Simulation summary

Ca2PdSn3 (Cm) by r²SCAN => length of lattice vector a 10.98 Å, b 4.903 Å, unit cell dimension c 7.685 Å, crystal density 5.910 g/cm^3, avg. NN distance rNN 2.868 Å, angle β between the conventional lattice vectors a and c 132.5 °
Ni2AuCd (P4/mmm) by GGA-PBEsol => theoretical energy band gap 0.00 eV